First-principles data

1. Pd<sub>3</sub>Te<sub>2</sub> in Cmcm, (110) slab: r2SCAN meta-GGA surface energy γ 0.50 J m-2
2. ferroelectric LN in R3c, (11-23) slab: r2SCAN meta-GGA surface energy γ 1.18 J m-2
3. Ta3N in P6322, (10-12) surface: r2SCAN meta-GGA surface energy γ 2.92 J m-2
4. GaRhTh in P-62m, (21-30) slab: r2SCAN meta-GGA surface energy γ 1.44 J m-2
5. YAl in Pm-3m, (110) surface: r2SCAN meta-GGA surface energy γ 1.14 J m-2
6. Hf<sub>4</sub>IrNi in I422, (310) slab: r2SCAN meta-GGA surface energy γ 2.04 J m-2
7. AlHfPt in P-62m, (10-11) slab: r2SCAN meta-GGA surface energy γ 2.01 J m-2
8. BBeLiO<sub>3</sub> in P-1, (001) slab: r2SCAN meta-GGA surface energy γ 0.30 J m-2
9. ZrMo2Al4 in I4/mmm, (321) surface: r2SCAN meta-GGA surface energy γ 2.15 J m-2
10. GeTa in P2<sub>1</sub>3, (210) slab: DFT (PBEsol) surface energy γ 2.26 J m-2
11. InO<sub>3</sub>Sc in R-3, (01-12) slab: r2SCAN meta-GGA surface energy γ 1.33 J m-2
12. CuInAl4S8 in R3m, (0001) surface: r2SCAN meta-GGA (remark: may be polar) surface energy γ 0.62 J m-2
13. C6O3N6 in P21, (11-1) surface: r2SCAN+rVV10 surface energy γ 0.15 J m-2
14. Ni3Sn-type AlLa<sub>3</sub> in P6<sub>3</sub>/mmc, (30-31) slab: r2SCAN meta-GGA surface energy γ 0.85 J m-2
15. zinc-blende beryllium telluride, (110) slab: r2SCAN+rVV10 surface energy γ 0.59 J m-2
16. Ca<sub>2</sub>Ga<sub>4</sub>La in Immm, (001) slab: r2SCAN meta-GGA surface energy γ 0.52 J m-2
17. alpha-boric oxide in P3<sub>1</sub>21, (01-11) slab: r2SCAN meta-GGA surface energy γ 0.38 J m-2; vs measured: B2O3 (phase not stated): mean surface energy = 0.096 J/m² (solid)
18. Nb<sub>6</sub>O<sub>16</sub>Sr in Amm2, (031) slab: r2SCAN meta-GGA surface energy γ 0.95 J m-2
19. OScTi in P4/nmm, (001) slab: DFT (PBEsol) surface energy γ 1.12 J m-2
20. CuLaSi in P6<sub>3</sub>/mmc, (11-24) slab: DFT (PBEsol) surface energy γ 1.24 J m-2
21. Hf5Sn3 in P63/mcm, (11-20) surface: r2SCAN+rVV10 surface energy γ 1.89 J m-2
22. S<sub>3</sub>Ta<sub>2</sub> in P2<sub>1</sub>/m, (10-1) slab: r2SCAN+rVV10 surface energy γ 0.46 J m-2
23. CaPrSi3 in P21/m, (11-1) surface: r2SCAN meta-GGA surface energy γ 0.80 J m-2
24. Ni3Cu13 in C2/m, (110) surface, no spin: r2SCAN meta-GGA surface energy γ 2.00 J m-2